Calculated properties

## C$_{24}$H$_{32}$CuN$_4$O$_6$ in P$\bar{1}$
r2SCAN+rVV10 shifted to the HSE06 gap results
long-wavelength refractive index: 1.67
ε$_∞$: 2.79
real refractive index (589 nm): 1.70
Δn(λ → ∞): 0.250
optical anisotropy Δn (589 nm): 0.272
Abbe number (ν$_d$): 35

## AuC$_2$GeTi$_4$ in P$\bar{6}$m2
r2SCAN meta-GGA results
density of states at the Fermi level with spin-orbit coupling: 0.60 per eV per atom

## intermetallic Ca$_2$Cu$_4$Ga$_3$ in Cmce
r2SCAN meta-GGA results
electron occupation of the 3d subshell per copper atom: 9.7
occupied Cu 3d band center relative to the Fermi level: -3.31 eV
electron occupation of the 4s subshell per gallium atom: 1.4
occupied Ga 4s band center relative to the Fermi level: -6.41 eV
electron occupation of the 4p subshell per gallium atom: 2.8
occupied Ga 4p band center relative to the Fermi level: -2.78 eV

## BaMoF7 in P21/c
r2SCAN+U results
effective mass of holes in the [101] direction: 24 m_0

## C$_{26}$H$_{32}$N$_2$ in P$\bar{1}$
r2SCAN+rVV10 results
electron band mass: 2.50 m_0

## silver fluoride (Ag$_2$F$_3$) in C2/c
r2SCAN shifted to the HSE06 gap results
computed absorption threshold measured from the band-gap energy: 0.09 eV
direct absorption edge (α = 10 μm⁻¹): 2.40 eV
α$_{dir}$(589 nm): 0.00 per μm
ideal solar cell efficiency η (thickness L = 0.5 μm, direct absorption): 14.7 %

## Cd3AsI2Cl in Pm
r2SCAN+rVV10 results
formation energy: -0.6 eV atom⁻¹

## calcium yttrium silicide (CaYSi$_4$) in Immm
r2SCAN meta-GGA results
worst-axis resistivity scaling figure of merit ρ$_0$ × λ: 25.7 ×10⁻¹⁶ Ω m²

## potassium praseodymium neodymium sulfide (K$_3$PrNd$_2$S$_6$) in C2/m
r2SCAN+rVV10 results
formation energy: -2.1 eV atom⁻¹

## lithium samarium telluride (Li$_3$SmTe$_3$) in R$\bar{3}$
r2SCAN+rVV10 results
V$_{zz}$ at the Li nucleus: -0.019 ×10²¹ V/m²
(V$_{xx}$ − V$_{yy}$)/V$_{zz}$ at the Li site: 0.45
size of the Li NMR quadrupolar coupling C$_Q$: 0.018 MHz
position of the highest-frequency peak in the lithium NQR spectrum: 0.010 MHz
V$_{zz}$ at the Te nucleus: -4.27 ×10²¹ V/m²
(V$_{xx}$ − V$_{yy}$)/V$_{zz}$ at the Te site: 0.81

## CsSe$_3$TeTl in Cmcm
r2SCAN+rVV10 results
average Bader charge of Cs: 0.81 e
average Bader charge of Tl: 0.55 e
average Bader charge of Te: 0.71 e
average Bader charge of Se: -0.69 e

## Y2Au2Zn in P4/mbm
r2SCAN meta-GGA results
density of states at the Fermi level: 0.80 per eV per atom